Task: estimate the DD-RSH-CAM result for Cs2PbCl5Br (I4mm).
Answer: computed smallest valence-to-conduction band gap at the same k-point 3.487 eV